We ran rev-vdW-DF2 on a single iridium atom in place of Ni in the top plane of the ferromagnetic Ni (111) surface and found that its vertical position of Ir above the clean surface's outermost atoms is 0.04 angstrom, its Δr(Ir) relative to the lattice site is 0.04 angstrom, its closest iridium–nickel contact distance is 2.49 angstrom, its QTAIM charge of Ir is -0.41 e, its shift in the total slab moment is 0.0 μB and its largest shift in a host atom's position is 0.04 angstrom.